| Compound | Symmetry | System | Functional | Remark | Result |
|---|---|---|---|---|---|
| TiAl | #123 | self-supporting film (orientation (111), thickness 0.92 nm), indices of the four-atom cell, 4 atomic layers | DFT (r2SCAN) | not checked against measurements; magnetic here, unlike the bulk, perhaps spuriously | excess energy with respect to bulk at 0 K 0.371 eV atom⁻¹; excess energy per unit nominal surface area at 0 K 1.71 J/m2 |
| Nb | #229 | freestanding 1.06-nm-diameter nanowire oriented along the [100] direction, 16 atoms per repeat | PBEsol on rescaled r2SCAN geometries | not checked against measurements; run without spin, though it may be magnetic | excess energy with respect to bulk at 0 K 1.034 eV atom⁻¹; excess energy per unit nominal surface area at 0 K 2.45 J/m2 |
| Cu | #225 | freestanding 0.61-nm-diameter nanowire oriented along the [100] direction, 9 atoms per repeat | DFT (r2SCAN) | not checked against measurements | excess energy with respect to bulk at 0 K 0.949 eV atom⁻¹; excess energy per unit nominal surface area at 0 K 2.01 J/m2 |
| NbAs | I41md | free-standing 2.36 nm thick (001) film, 16 atomic layers, unlike faces with the top one Nb-terminated | PBEsol on rescaled r2SCAN geometries | not checked against measurements | excess energy with respect to bulk at 0 K 0.202 eV atom⁻¹; excess energy per unit nominal surface area at 0 K 2.19 J/m2 |
| NiSi2 | #225 | freestanding 1.66-nm-diameter nanowire oriented along the [110] direction, 63 atoms per repeat, as Ni21Si42 | RPBE on rescaled r2SCAN geometries | not checked against measurements | excess energy with respect to bulk at 0 K 0.234 eV atom⁻¹; excess energy per unit nominal surface area at 0 K 1.15 J/m2 |
| MoP | #187 | freestanding 0.58-nm-diameter nanowire oriented along the [2-1-10] direction, 6 atoms per repeat, as Mo3P3 | RPBE on rescaled r2SCAN geometries | not checked against measurements | excess energy with respect to bulk at 0 K 1.211 eV atom⁻¹; excess energy per unit nominal surface area at 0 K 1.94 J/m2 |
| Ru | #194 | self-supporting film (orientation (10-10), thickness 0.47 nm), 4 atomic layers, both faces Ru-terminated and cut 0.78 Å above the next layer | DFT (r2SCAN) | not checked against measurements | excess energy with respect to bulk at 0 K 1.090 eV atom⁻¹; excess energy per unit nominal surface area at 0 K 3.02 J/m2 |
| CuAl2 | #140 | self-supporting film (orientation (100), thickness 1.1 nm), 11 atomic layers, both faces Al-terminated and cut 1.09 Å above the next Al layer | RPBE on rescaled r2SCAN geometries | not checked against measurements | energy per atom relative to the bulk crystal at 0 K (excess atoms referenced to Al metal) 0.183 eV atom⁻¹; excess energy per unit nominal surface area at 0 K with metallic aluminum as the reference for surplus atoms 1.08 J/m2 |
| Co | #194 | self-supporting film (orientation (0001), thickness 0.79 nm), 4 atomic layers | r2SCAN on rescaled PBEsol geometries | not checked against measurements | excess energy with respect to bulk at 0 K 0.358 eV atom⁻¹; excess energy per unit nominal surface area at 0 K 2.16 J/m2 |
| Mo2N | #141 | self-supporting film (orientation (001), thickness 0.4 nm), 6 atomic layers | PBEsol on rescaled r2SCAN geometries | not checked against measurements | excess energy with respect to bulk at 0 K 0.658 eV atom⁻¹; excess energy per unit nominal surface area at 0 K 1.77 J/m2 |
| Mo | #229 | self-supporting film (orientation (110), thickness 0.22 nm), 1 atomic layer | RPBE on rescaled r2SCAN geometries | not checked against measurements; the relaxation wasn't fully converged | excess energy with respect to bulk at 0 K 2.773 eV atom⁻¹; excess energy per unit nominal surface area at 0 K 3.12 J/m2 |
| RuAl | #221 | self-supporting film (orientation (110), thickness 2.32 nm), 11 atomic layers | PBEsol on rescaled r2SCAN geometries | not checked against measurements | excess energy with respect to bulk at 0 K 0.180 eV atom⁻¹; excess energy per unit nominal surface area at 0 K 2.54 J/m2 |